First-principles data

r²SCAN+rVV10 gives Nb substituting for Ta in TaMnPt2 (P4/mmm) (1 in 8) a total spin moment m$_s$ of the cell of 15.78 μB and a largest atomic spin magnetic moment of 3.139 μB.